Computed values

In<sub>2</sub>SbAlN<sub>4</sub> in I-4, No. 82 by r²SCAN (remark: doubtful: the gap is so narrow that the bands may be inverted) => hole effective mass m<sub>h</sub>* harmonically averaged over directions 1.755 m₀